Simulation summary

| crystal | symmetry | case | method | remark | result |
|---|---|---|---|---|---|
| chromium diarsenide (CrAs₂) | Pnn2 | neutral V_Cr, calculated in a cell of 36 atoms | PBEsol | doubtful: the moment doesn't fit the electron count, so bands are partly filled on this k-mesh | net spin magnetisation per cell 2.532 Bohr magnetons; maximum spin magnetic moment on a single atom 2.371 Bohr magnetons |
| ζ-niobium(V) oxide | - | Li_Nb, 1 out of 8 | PBEsol | - | net spin magnetisation per cell 4 Bohr magnetons; maximum spin magnetic moment on a single atom 1.164 Bohr magnetons |
| AgNCO | P2₁/m | Te_Ag, 1 out of 8 | TASK | - | net spin magnetisation per cell 0.999 Bohr magnetons; maximum spin magnetic moment on a single atom 0.462 Bohr magnetons |
| VFeF₆ | R3̄ | Mn_Fe, 1 out of 4 | r²SCAN+rVV10 | - | net spin magnetisation per cell 12.98 Bohr magnetons; maximum spin magnetic moment on a single atom 4.343 Bohr magnetons |
| InGaSe₂ | P6̄m2 | Mg_Ga (next to 1 In and 3 Se), 1 out of 12 | GAM | doubtful: the moment doesn't fit the electron count, so bands are partly filled on this k-mesh | net spin magnetisation per cell 0.556 Bohr magnetons; maximum spin magnetic moment on a single atom 0.073 Bohr magnetons |
| Ga₄Al₃N₅P₂ | Cm | neutral V_Ga (site 2 of 4), calculated in a cell of 28 atoms | r²SCAN+D4 | doubtful: the moment doesn't fit the electron count, so bands are partly filled on this k-mesh | net spin magnetisation per cell 2.375 Bohr magnetons; maximum spin magnetic moment on a single atom 0.574 Bohr magnetons |
| LaAuO₃ | P2₁/m | Mg_Au, 1 out of 6 | PBEsol | - | net spin magnetisation per cell 1 Bohr magnetons; maximum spin magnetic moment on a single atom 0.123 Bohr magnetons |
| RbGeFBr2 | P21/m | Bi substituting for Ge, 1 in 6 | r²SCAN+D3(BJ)-ATM | - | net spin magnetisation per cell 1 Bohr magnetons; maximum spin magnetic moment on a single atom 0.134 Bohr magnetons |
| Cs₃H₂F | P3̄m1 | neutral V_Cs (next to 6 H), calculated in a cell of 24 atoms | revTPSS | - | net spin magnetisation per cell 0.998 Bohr magnetons; maximum spin magnetic moment on a single atom 0.060 Bohr magnetons |
| SnAl₂O₄ | Ama2 | neutral Cuᵢ, calculated in a cell of 42 atoms | GAM | - | net spin magnetisation per cell 1 Bohr magnetons; maximum spin magnetic moment on a single atom 0.181 Bohr magnetons |
| HfZrO4 | I41md | Sc substituting for Hf, 1 in 4 | r2SCAN | - | net spin magnetisation per cell 1 Bohr magnetons |
| wurtzite gallium(III) phosphide | P6₃mc | Fe_Ga, 1 out of 18 | vdW-DF-cx | doubtful: the moment doesn't fit the electron count, so bands are partly filled on this k-mesh | net spin magnetisation per cell 4.257 Bohr magnetons; maximum spin magnetic moment on a single atom 3.221 Bohr magnetons |
| cubic magnesium peroxide | - | Rh_Mg, 1 out of 8 | EV93 | - | net spin magnetisation per cell 0.999 Bohr magnetons; maximum spin magnetic moment on a single atom 0.519 Bohr magnetons |
| Cu2SnS3 | Cc | I substituting for S (site 3 of 3), 1 in 18 | PBEsol | doubtful: the moment doesn't fit the electron count, so bands are partly filled on this k-mesh | net spin magnetisation per cell 0.649 Bohr magnetons; maximum spin magnetic moment on a single atom 0.075 Bohr magnetons |
| BaAl₄Se₇ | Pc | neutral V_Al (site 1 of 4), calculated in a cell of 24 atoms | vdW-DF2 | - | net spin magnetisation per cell 1.009 Bohr magnetons; maximum spin magnetic moment on a single atom 0.339 Bohr magnetons |
| CuMnGaS3 | P1 | neutral Cu-on-S antisite (next to 2 Cu, 1 Ga and 1 Mn), 36-atom cell | SOGGA | - | net spin magnetisation per cell 0.999 Bohr magnetons; maximum spin magnetic moment on a single atom 3.986 Bohr magnetons |